Computed values

Task: estimate the r²SCAN result for Nb2O13Se4 in Pc.
Answer: gap slope with pressure -15.3 meV/GPa, theoretical gap slope with log volume 0.53 eV, theoretical least direct gap slope with log volume 0.38 eV and hydrostatic bulk modulus 34.8 GPa

Q: What does r²SCAN give for BiLaO3 in R3c?
A: The gap slope with pressure is 13.5 meV/GPa, the theoretical gap slope with log volume is -0.53 eV, the theoretical least direct gap slope with log volume is 0.22 eV and the hydrostatic bulk modulus is 39.4 GPa.